[HISS] Cu2HgSiSe4 (Pmn21): calculated largest gap near E_F = 1.466 eV, calculated highest occupied to lowest unoccupied eigenvalue gap = 1.466 eV